Computed values

When an ordered monolayer of the carboxylic acid C11H5F17O2 (R-COOH → RCOO* + ½ H2, R = 1H,1H,2H,2H-perfluorodecyl) on bare CoSi2(111), ending in a Si-Co-Si trilayer is calculated with BEEF-vdW on rev-vdW-DF2 geometries (remark: this kind of calculation missed its lab check), the packing density with the lowest energy per molecule (out of 2.34, 2.73 and 3.28) is 3.28 molecules/nm².